First-principles data

Calculations on a freestanding sheet of monoclinic copper aluminum telluride in Pm (1 ML) with rVV10 yield a valence band maximum below the vacuum level of 4.69 eV. With MS-PBEl, we obtain for Li2TlAsSeS3 in Cm a CBM effective mass of 0.94 m₀. With vdW-DF2, we obtain for the (10-10) facet of hexagonal GaRhZr in P-62m (film 18.7 angstroms in thickness) a vacuum work function of 4.34 eV. Calculations on a freestanding sheet of monoclinic Zr2Se3Te in C2/m (2-layer stack) with rVV10 yield an electronic DOS in a window of about ±0.2 eV centered on the Fermi energy of 0.142 states/eV per atom. With PBEsol, we obtain for the (001) facet of tetragonal Sn6Ni4Y in I-42m (film 13.9 angstroms in thickness) a vacuum work function of 4.45 eV. Calculations on C substituting for P (next to 1 Ga and 3 In) in InGa2P3 in Pmn21 (1 in 12) with PBEsol yield an energy of substitution of 2.76 eV. With PBEsol, we obtain for the (110) facet of cubic GaCo2Ge in Fm-3m (film 6.1 angstroms in thickness) a vacuum work function of 4.88 eV. With HSE06, we obtain for the (100) facet of orthorhombic Cu3Ca2O5 in Cmmm (film 5.8 angstroms in thickness) a theoretical E_gap of 0.00 eV.